The (100) surface of Ga5P2As3 (Imm2) (3.9 Å film) was studied in PBEsol+D3 (remark: doubtful: the k-points may have missed a band edge, or a crossing of bands), where its electron affinity equals 3.67 eV.

Within DFT-PBE, WRuO4(001) surface (P-421m, no. 113) (17.0 Å thick film) is found to have an electron affinity of 5.07 eV.

Within vdW-DF-C09, strontium zinc oxide(001) surface (Pnma, no. 62) (5.6 Å thick film) is found to have an electron affinity of 2.59 eV.

A sheet of hexagonal GaTe (P63/mmc) (2 layers) was studied in DFT (LDA), where its electron affinity equals 4.08 eV.

MgSnSTe(11-20) surface (R3m, no. 160) (18.3 Å thick film) was studied in DFT-PBE, where its electron affinity equals 3.66 eV.

CdHgSe2(11-20) surface (P3m1, no. 156) (4.4 Å thick film) was studied in DFT-PBE, where its electron affinity equals 3.99 eV.

SiGeC2(100) surface (P-4m2, no. 115) (4.7 Å slab, dangling bonds saturated with H) was studied in HSE06@PBE, where its electron affinity equals 1.80 eV.

Within RPBE, the (010) surface of GaNbO4 (Cmmm) (13.4 Å film) is found to have an electron affinity of 5.10 eV.

copper indium oxide(11-20) surface (P3m1, no. 156) (3.4 Å thick film) was studied in revPBE, where its electron affinity equals 4.23 eV.

Within DFT-PBEsol, the (11-20) surface of CdHgTe2 (P3m1) (9.2 Å film) is found to have an electron affinity of 4.04 eV.

The (11-20) surface of hexagonal-diamond Ge (P63/mmc) (6.0 Å film, hydrogen-capped) was studied in DFT-HSE06, where its electron affinity equals 2.73 eV.

The (010) surface of HfSiO4 (Cmmm) (9.8 Å film) was studied in HSE06@PBE, where its electron affinity equals 5.06 eV.

Within DFT-PBE, the (11-20) surface of In3Ga2As3Sb2 (R3m) (4.4 Å film) is found to have an electron affinity of 3.75 eV.

Within DFT-r2SCAN, SiSn(10-10) surface (P63mc, no. 186) (7.3 Å slab, dangling bonds saturated with H) is found to have an electron affinity of 3.53 eV.

Within HSE06@PBE, the (11-20) surface of NaBiSe2 (R3m) (7.4 Å film) is found to have an electron affinity of 3.43 eV.

Within DFT-PBEsol, Cd2AsCl(11-20) surface (P3m1, no. 156) (6.6 Å thick film) is found to have an electron affinity of 4.33 eV.

Within DFT-HSE06, the (11-20) surface of NaYbS2 (R-3m) (3.9 Å film) (remark: 4f levels left out) is found to have an electron affinity of 2.35 eV.

A film, in (001) orientation, of magnesium oxide (approx. thickness 10 Å, Ge instead of the outermost Mg) was studied in DFT-HSE06, where its electron affinity equals 2.89 eV.

SnGeO4(100) surface (P-421m, no. 113) (9.3 Å thick film) was studied in DFT-PBE, where its electron affinity equals 6.45 eV.

Within DFT-HSE06, an isolated sheet of WMo3O12 (Amm2, no. 38) (N = 2 layers) (remark: doubtful) is found to have an electron affinity of 7.91 eV.

Within PBEsol+D3(BJ), a film, in (010) orientation, of calcium fluoride (approx. thickness 7 Å, H instead of the outermost F) is found to have an electron affinity of 1.05 eV.

Within HSE06@PBE, an isolated sheet of WMoS4 (C2/m, no. 12) (N = 2 layers) is found to have an electron affinity of 3.74 eV.

Within WC, GeSiO4(010) surface (Pc, no. 7) (21.4 Å thick film) is found to have an electron affinity of 5.04 eV.

Within DFT-r2SCAN, PbSb2O6-type calcium metaantimonate(11-20) surface (P-31m, no. 162) (8.0 Å thick film) is found to have an electron affinity of 5.08 eV.

Within DFT-PBE, the (110) surface of zinc-blende AlP (F-43m) (11.7 Å film) is found to have an electron affinity of 4.45 eV.

Within WC, Ga3P2As(11-20) surface (P3m1, no. 156) (7.8 Å thick film) is found to have an electron affinity of 4.16 eV.

Within DFT-r2SCAN, a film, in (110) orientation, of indium antimonide (approx. thickness 11 Å, P instead of the outermost Sb) is found to have an electron affinity of 4.31 eV.

Within DFT-PBE, the (110) surface of In2Si2O7 (C2/m) (5.2 Å film) is found to have an electron affinity of 5.08 eV.

Ga3PAsSb(11-20) surface (P3m1, no. 156) (8.1 Å thick film) was studied in DFT-PBEsol, where its electron affinity equals 4.08 eV.

Within DFT-PBEsol, Sc3Al2N5(100) surface (C2/m, no. 12) (13.2 Å thick film) is found to have an electron affinity of 3.17 eV.

Within AM05, Cd2ZnS2Se(11-20) surface (P3m1, no. 156) (8.3 Å thick film) is found to have an electron affinity of 3.86 eV.

Within DFT (LDA), InAlO3(100) surface (C2/m, no. 12) (19.2 Å thick film) is found to have an electron affinity of 4.76 eV.